r2SCAN+D3(BJ) gives the (110) surface plane of Fr2TlAlF6 (Fm-3m) (12.9 Å thin film) a conduction band minimum below the vacuum level of 1.7 eV.
LDA predicts that a free-standing 2D crystal of SnPtS2Se2 (C2/m) (2 ML) has a conduction band minimum below the vacuum level of 5.2 eV.